| Compound | Case | Theory | Remark | Nickel-61 hyperfine coupling tensor eigenvalue closest to zero [MHz] | Nickel-61 hyperfine interaction tensor eigenvalue of second-largest magnitude [MHz] | Principal component of A(⁶¹Ni) with the largest absolute value [MHz] | Core-polarization contribution to the ⁶¹Ni isotropic hyperfine coupling constant [MHz] |
|---|---|---|---|---|---|---|---|
| c-In₂O₃ | Ni atom occupying an In lattice site, charge 0, spin 1/2, on the In site with 6 O at a mean 2.18 Å, about Ci symmetry, nucleus: Ni with 6 O at 1.96 to 2.18 Å, part of the defect and with the most spin | DFT-HSE06 | transition-metal guests' couplings missed their lab check; much of the isotropic part may be the PAW potential's error; the orbital term is left out, and may be large | -91.5 | 93.3 | 114 | 102 |